First-principles data

1. monoclinic AsF3GaH2O4Rb [C2/c, No. 15]: DFT-r2SCAN mean Bader charge (Rb) 0.92 e, mean Bader charge (Ga) 2.16 e, mean Bader charge (H) 0.67 e, mean Bader charge (As) 2.87 e, mean Bader charge (O) -1.23 e, mean Bader charge (F) -0.79 e
2. SrIrSn2 [Cmcm]: DFT-r2SCAN mean Bader charge (Sr) 1.37 e, mean Bader charge (Ir) -1.51 e, mean Bader charge (Sn) 0.07 e
3. monoclinic AgBr3CsTl [P21/m, No. 11]: r2SCAN+rVV10 mean Bader charge (Cs) 0.83 e, mean Bader charge (Tl) 0.68 e, mean Bader charge (Ag) 0.44 e, mean Bader charge (Br) -0.65 e
4. ScCrIr2Sb2 [Pmn21]: DFT-r2SCAN mean Bader charge (Sc) 1.61 e, mean Bader charge (Cr) 1.00 e, mean Bader charge (Ir) -1.50 e, mean Bader charge (Sb) 0.19 e
5. Mg3Ga2Al2 [Immm]: DFT-r2SCAN mean Bader charge (Mg) 1.50 e, mean Bader charge (Ga) -1.90 e, mean Bader charge (Al) -0.34 e
6. Ca2Sc2Si2O [I4/mmm]: DFT-r2SCAN mean Bader charge (Ca) 1.39 e, mean Bader charge (Sc) 1.60 e, mean Bader charge (Si) -2.25 e, mean Bader charge (O) -1.50 e
7. orthorhombic BiSb2Sr2 [Immm, No. 71]: r2SCAN+rVV10 mean Bader charge (Sr) 1.39 e, mean Bader charge (Bi) -0.50 e, mean Bader charge (Sb) -1.14 e
8. monoclinic Cl6CsVZn [C2, No. 5]: r2SCAN+U+rVV10 mean Bader charge (Cs) 0.90 e, mean Bader charge (Zn) 1.24 e, mean Bader charge (V) 1.79 e, mean Bader charge (Cl) -0.65 e
9. tetragonal Br2CrFTl [P4/mmm, No. 123]: r2SCAN+U+rVV10 mean Bader charge (Tl) 0.70 e, mean Bader charge (Cr) 1.47 e, mean Bader charge (Br) -0.68 e, mean Bader charge (F) -0.80 e
10. hexagonal In3Nb3Rh2 [P-62m, No. 189]: DFT-r2SCAN mean Bader charge (Nb) 0.96 e, mean Bader charge (Rh) -1.16 e, mean Bader charge (In) -0.18 e
11. Ba3Pd2Sb4 [C2/m]: r2SCAN+rVV10 mean Bader charge (Ba) 1.31 e, mean Bader charge (Pd) -0.73 e, mean Bader charge (Sb) -0.62 e
12. cubic GeO6Sr2Zr [Fm-3m, No. 225]: DFT-r2SCAN mean Bader charge (Sr) 1.63 e, mean Bader charge (Zr) 2.62 e, mean Bader charge (Ge) 2.57 e, mean Bader charge (O) -1.41 e
13. tetragonal Cl12CrMn2Rb6 [I4/mmm, No. 139]: r2SCAN+U+rVV10 mean Bader charge (Rb) 0.87 e, mean Bader charge (Mn) 1.46 e, mean Bader charge (Cr) 1.38 e, mean Bader charge (Cl) -0.79 e
14. monoclinic ordered SrIn1.5Al0.5 [Cm, No. 8]: DFT-r2SCAN mean Bader charge (Sr) 1.32 e, mean Bader charge (In) -0.86 e, mean Bader charge (Al) -0.06 e
15. monoclinic Cu4F5O [P2/c, No. 13]: r2SCAN+U mean Bader charge (Cu) 1.21 e, mean Bader charge (O) -1.10 e, mean Bader charge (F) -0.75 e
16. C17H17N3O [P21]: r2SCAN+rVV10 mean Bader charge (C) 0.11 e, mean Bader charge (H) 0.05 e, mean Bader charge (O) -1.11 e, mean Bader charge (N) -0.52 e